First-principles data

compound; case; theory; remark; zero-point correction to the adsorption energy before reaction [eV]
clean Si(001)-2×1 with rebonded SB steps; "reaction C2H2(g) → C2H2* (addition to dangling bonds; one C atom bonds to each site) at two neighbouring rebonded atoms at a step's foot (bare Si and bare Si), 4.73 nm² cell"; r2SCAN+rVV10; "a structure isn't fully relaxed; the steps were kept buckled, though a level form with spins is lower in some methods; the surface has already gained unpaired spins"; 0.14